First-principles data

Compound  Space group  System  Method  Remark  Result  expt.
V₂AlC MAX phase  -  -  rev-vdW-DF2  -  DOS near EF (about ±0.4 eV) 0.556 states/eV per atom  -
ZrPd₃  Pm-3m, No. 221  neutral Pd-on-Zr antisite defect, 32-site supercell  r²SCAN  doubtful: the average over energy may be far from the value at the Fermi level itself, and can even change the other way  DOS near EF (about ±0.4 eV) 0.268 states/eV per atom  -
CoCuSn₆  R-3, No. 148  -  r²SCAN  -  ΔEf 0.19 eV/atom  -
Ag2HgSiS4  Pmn21  -  GGA-PBEsol  -  strong optical absorption onset E_onset at 10 μm⁻¹ 2.170 eV; reflectance (589 nm) 28.29 %; refractive index at a wavelength of 589 nm 3.214; imaginary refractive index (589 nm) 0.410; refractive index at a wavelength of 193 nm 2.031; imaginary refractive index (193 nm) 1.660  -
ScNi₂B₂C  -  (100) slab, about 8 Å thick, orientation given in the ordered crystal's axes, with cobalt in place of the outermost nickel  GGA-PBEsol  -  DOS near EF (about ±0.2 eV) 0.500 states/eV per atom  -
Hf₂Si  P-62m, No. 189  -  r2SCAN+SOC  -  volume per atom 18.8 Å³/atom  -
(110) Sr₃CaS₄ surface  P4/mmm, No. 123  film thickness 14.7 Å  HISS  -  calculated direct band gap 3.947 eV  -
(100) CaScTaIr₂ surface  I-4m2, No. 119  film thickness 8.7 Å  HSE06  -  calculated VBM–CBM gap 0.00 eV  -
(100) Sn₃Ge₅C₂ surface  Imm2, No. 44  film thickness 7.7 Å  MS-B86bl  -  work function Φ 4.32 eV  -
RuPdGa₂  -  (110) slab, approximately 9 Å thick  v2-sregTM  -  DOS near EF (about ±0.2 eV) 0.460 states/eV per atom  -
2H-MoSe₂  -  Pd substituting for Mo, 1 of 8 replaced  GGA-PBEsol  doubtful  total spin magnetic moment of the cell 0.000 Bohr magnetons  -
pyrite-type SnO₂  Pa-3, No. 205  Mg substituting for Sn, 1 of 16 replaced  r²SCAN  -  calculated largest Eg near the Fermi energy 1.531 eV; calculated energy of the lowest unoccupied state relative to the highest occupied state 0.000 eV  undoped SnO2 (rutile, P42/mnm): band gap = 3.7 eV (0 K)
(101) CaLa₂Pt₂ surface  P4/mbm, No. 127  film thickness 14.4 Å  r²SCAN  -  DOS near EF (about ±0.2 eV) 0.846 states/eV per atom  -
(100) Na₂CdSiSe₄ surface  I-42m, No. 121  film thickness 11.2 Å  HSE06  -  ionization energy 6.47 eV  -
BaAuAgGe2  I-4m2  -  r²SCAN  -  DOS near EF (about ±0.2 eV) 0.345 states/eV per atom  -
Nb5Bi  Cmmm  (100) surface, 9.2 Å film  GGA-PBEsol  -  work function Φ 4.43 eV  -